Computed values

Crystal & System & Theory & Remark & Result \\
\hline
dimerized Si(100) (2×1) with a monolayer of Cl, one on each dimer atom & O atom (in C13H17HfO; bonded to C and Hf) of reacted Hf(MeCp)2Me(OMe) (split into C13H17ClHfO (with Cl from the slab, with no bond to the surface) and CH3 (on Si)), coverage 0.42 per nm² & r²SCAN ΔSCF on r²SCAN+rVV10 geometries & its lab check passed, but had no case like this; other products may be lower & O 1s core ionization energy (relative to the vacuum level of the surface with no adsorbate, calibrated using one experimental peak) 536.01 eV \\
clean InAs(110) & O atom (in OH; bonded to H, and to In of the surface) of the adsorbed product of the step H2O → OH* + H* (H2O dissociates at a bond to H), coverage 0.64 per nm² & HSE06 ΔSCF on r²SCAN+rVV10 geometries & its lab check passed, but had no case like this; the product may have lower forms & O 1s core ionization energy (relative to the vacuum level of the surface with no adsorbate, calibrated using one experimental peak) 534.37 eV \\
bare InP(110) & O atom (bonded to Ru, and to P of the surface; one of 2 alike) of intact adsorbed RuO4, coverage 0.68 per nm² & HSE06 ΔSCF on r²SCAN+rVV10 geometries & its lab check passed, but had no case like this; partly dissociated, with a bond stretched by over 18%; at best metastable, as a reacted form is lower & O 1s core ionization energy (relative to the vacuum level of the surface with no adsorbate, calibrated using one experimental peak) 534.93 eV \\
α-cristobalite SiO2(101) with OSiMe3 and OH coverages of 2.4 and 2.4 nm⁻² & O atom (in a molecule with no bond to the surface; bonded to C; accepting an H bond from O) of intact adsorbed CF3COOH, coverage 0.61 per nm² & r²SCAN ΔSCF on r²SCAN+rVV10 geometries & its lab check passed, but had no case like this; one of several forms of this termination; at best metastable, as a reacted form is lower & O 1s core ionization energy (relative to the vacuum level of the surface with no adsorbate, calibrated using one experimental peak) 537.97 eV; ΔBE(O 1s) vs. the substrate peak 0.70 eV; initial-state term of ΔEB(O 1s) relative to the substrate line 0.62 eV; final-state (screening) contribution to the O 1s binding energy shift from the substrate line 0.08 eV \\
bare monoclinic HfO2(-111) & surface O atom (bonded to H and 2 Hf; donating an H bond to I; 0.1 Å above the adsorbate-free surface's top heavy atom) beside reacted HI (split into I (on Hf) and H (on O)), coverage 0.76 per nm² & HSE06 ΔSCF on r²SCAN+rVV10 geometries & its lab check passed, but had no case like this; other products may be lower & O 1s core ionization energy (relative to the vacuum level of the surface with no adsorbate, calibrated using one experimental peak) 536.85 eV; ΔBE(O 1s) vs. the substrate peak 1.37 eV \\
hydroxyl-terminated MgO(111) with 13.1 bridging OH groups per square nanometer & surface O atom (bonded to H and 3 Mg, and to Ga of the adsorbate; donating 2 H bonds to O; 0.3 Å above the adsorbate-free surface's top heavy atom) beside intact adsorbed GaMe3, coverage 1.09 per nm² & HSE06 ΔSCF on r²SCAN+rVV10 geometries & its lab check passed, but had no case like this & O 1s core ionization energy (relative to the vacuum level of the surface with no adsorbate, calibrated using one experimental peak) 534.37 eV; ΔBE(O 1s) vs. the substrate peak 2.28 eV \\
β-Si3N4(10-10) with 4.5 NH2 and 4.5 NH per nm² & O atom (in O2; bonded to O, and to Si of the surface; accepting an H bond from N) of reacted O3 (split into H2NO (with NH2 from the slab, with no bond to the surface) and O2 (on Si)), coverage 0.76 per nm² & HSE06 ΔSCF on r²SCAN+rVV10 geometries & its lab check passed, but had no case like this; other products may be lower; less sure, as electrons probably drifted into a level that the hole pulls down & O 1s core ionization energy (relative to the vacuum level of the surface with no adsorbate, calibrated using one experimental peak) 536.82 eV \\
AlN(0001) with 75% OH and 25% H2O on the top-layer Al sites & surface O atom (bonded to H and Al; accepting an H bond from O, donating an H bond to Cl; 0.1 Å below the adsorbate-free surface's top heavy atom) beside reacted SiH2Cl2 (split into ClH2Si (on O) and Cl (with no bond to the surface)), coverage 1.00 per nm² & HSE06 ΔSCF on r²SCAN+rVV10 geometries & its lab check passed, but had no case like this; the slab has an unscreened polarization field; the surface is metastable, as it has a lower form; the slab's own field lowers the top's lines by roughly 0.55 eV against the substrate's; other products may be lower & O 1s core ionization energy (relative to the vacuum level of the surface with no adsorbate, calibrated using one experimental peak) 535.92 eV \\
hydroxylated wurtzite ZnO(0001) surface with 5.6 OH per nm² in bridge sites & surface O atom (bonded to Zn, and to Zr of the adsorbate; 0.6 Å above the adsorbate-free surface's top heavy atom) beside the adsorbed product of the step O-H* + ZrCp(NMe2)3 → O-Zr(C5H5)(NMe2)2* + HNMe2, coverage 0.92 per nm² & PBEsol ΔSCF on r²SCAN+rVV10 geometries & its lab check passed, but had no case like this; the slab has an unscreened polarization field; the slab's own field lowers the top's lines by roughly 0.2 eV against the substrate's; the product may have lower forms & O 1s core ionization energy (relative to the vacuum level of the surface with no adsorbate, calibrated using one experimental peak) 532.55 eV; ΔBE(O 1s) vs. the substrate peak -0.98 eV \\
bare m-ZrO2(-111) surface & O atom (in C4H9O; bonded to C, and to Zr of the surface; accepting an H bond from O) of reacted tBuOH (split into C4H9O (on Zr) and H (on O)), coverage 0.75 per nm² & HSE06 ΔSCF on r²SCAN+rVV10 geometries & its lab check passed, but had no case like this; other products may be lower & O 1s core ionization energy (relative to the vacuum level of the surface with no adsorbate, calibrated using one experimental peak) 535.64 eV; ΔBE(O 1s) vs. the substrate peak 0.46 eV \\
(001)-oriented monoclinic HfO2 between (001)-oriented Ti3AlC electrodes & O atom (bonded to 2 Hf at 2.02 to 2.05 Å and 1 Y at 2.27 Å; bonded to the added Y; 4.8 Å into the monoclinic HfO2(001) from the electrode's outer plane) at Y on Hf's site (2.9 Å into the monoclinic HfO2(001) from the electrode's outer plane) in a stack & r²SCAN ΔSCF & atoms' shifts narrowly missed their lab check; one small model of the interface; the stack's own moments are left out; the oxide's binding energies are probably too high & O 1s core-electron binding energy (CEBE) from the Fermi level, with one-line calibration to experiment 531.20 eV \\
Co(0001) (clean surface) & O atom (bonded to N, and to Co of the surface) of intact adsorbed N2O, coverage 1.19 per nm² & RPBE ΔSCF on r²SCAN+rVV10 geometries & at best metastable, as a reacted form is lower & EB(O 1s) (EF = 0, calibrated to one experimental line) 530.18 eV \\
bare, unpassivated amorphous Al2O3 & surface O atom (bonded to 2 Al; 3.7 Å below the adsorbate-free surface's top heavy atom) beside reacted MeOH (split into CH3O (on Al) and H (on O)), coverage 0.90 per nm² & PBEsol ΔSCF on r²SCAN+rVV10 geometries & one small patch, and a learned potential made the glass; other products may be lower & O 1s core ionization energy (relative to the vacuum level of the surface with no adsorbate, calibrated using one experimental peak) 535.61 eV; ΔBE(O 1s) vs. the substrate peak -1.28 eV \\
Cu(100) (clean surface) & O atom (bonded to N, and to Cu of the surface) of intact adsorbed N2O, coverage 0.99 per nm² & PBEsol ΔSCF on r²SCAN+rVV10 geometries & at best metastable, as a reacted form is lower & EB(O 1s) (EF = 0, calibrated to one experimental line) 530.37 eV \\
Ru(0001)/amorphous SiO2/Ru(0001) with an excess of 1.1 O atoms nm⁻² & added O atom (bonded to 4 Ru at 1.91 to 1.93 Å; 3.5 Å into the electrode from the electrode's outer plane) at interstitial O (3.5 Å into the electrode from the electrode's outer plane) in a stack & LAK ΔSCF on r²SCAN geometries & atoms' shifts narrowly missed their lab check; one small model of the interface & O 1s core-electron binding energy (CEBE) from the Fermi level, with one-line calibration to experiment 531.41 eV \\
clean rutile TiO2(110) & surface O atom (bonded to H and 2 Ti; level with the adsorbate-free surface's top heavy atom) beside reacted HCOOH (split into CHO2 (on Ti) and H (on O)), coverage 0.87 per nm² & HSE06 ΔSCF on r²SCAN+rVV10 geometries & other products may be lower & O 1s core ionization energy (relative to the vacuum level of the surface with no adsorbate, calibrated using one experimental peak) 537.41 eV; ΔBE(O 1s) vs. the substrate peak 1.27 eV \\